Calculated properties

| Formula | System | Method | Remark | Adsorption energy difference from the bare surface (positive if weaker) [eV] |
|---|---|---|---|---|
| atomic H adsorbed on Ru(10-15) precovered with 1.8 chd per nm² | 1.69 nm² cell, chd: 1,3-cyclohexadiene | optB88-vdW//rev-vdW-DF2 | the same calculation in rev-vdW-DF2 missed its lab check on clean surfaces; the clean surface's cell may differ in width | 0.03 |